formula & space group & functional & bulk modulus K [GPa] & measured \\
\hline
Cu3SbTe4 & P-43m & DFT (PBEsol) & 58 & - \\
ScSi₂NbO₈ & I4̄m2 & DFT (PBEsol) & 225 & - \\
Ti5NbAl2C4 & P3m1 & DFT (PBEsol) & 174 & - \\
RhLaPoO₆ & P312 & DFT (PBEsol) & 132 & - \\
RbLi2Bi & Fm-3m & DFT (PBEsol) & 22 & - \\
AuRb₂Cl & P4/mmm & BEEF-vdW & 13 & - \\
AgAsN₂ & I4̄2d & hybrid DFT (HSE06) & 147 & - \\
Al₂MgBa₂As₄ & C2/m & DFT (r2SCAN) & 49 & - \\
Bi₂In₂CdMg₃ & Fmmm & DFT (PBEsol) & 47 & - \\
Ca₄PI₅ & C2/m & PET-OMat-S (machine-learned potential) & 17 & - \\
Te & P3₁21 & PET-OMAD-S (machine-learned potential) & 33 & bulk modulus 23.02 GPa (hexagonal) \\
Pb₂AgYS₄ & P2/m & DFT (PBEsol) & 70 & - \\
ordered AuBr₀.₅I₀.₅ & P4₂cm & rVV10 & 21 & - \\
CuPdCaGe₂ & I4̄m2 & DFT (PBEsol) & 94 & - \\
NiIrScMg & F4̄3m & DFT (PBEsol) & 138 & - \\
PdLiP & F4̄3m & hybrid DFT (HSE06) & 101 & - \\